Computed values

ScGaAlN<sub>3</sub> in I4mm, +4.5% biaxial strain in the (110) plane, other dimensions held; PBE0; calculated energy gap 2.84 eV
AuInSb in P4/nmm; OFR2; calculated energy gap 0.00 eV
LiH<sub>2</sub>N in Cm; TASK; calculated energy gap 4.92 eV
CdHg<sub>2</sub>Zn<sub>3</sub>Te<sub>6</sub> in Pmm2; HSE06; calculated energy gap 1.17 eV